DFT results

[DFT-r2SCAN] InBNP (#8), (010) face, 4.5-Å-thick slab: valence band maximum below the vacuum level = 4.8 eV
[DFT-PBEsol] Y2ScN3 (#164), (11-20) face, 8.4-Å-thick slab: valence band maximum below the vacuum level = 2.8 eV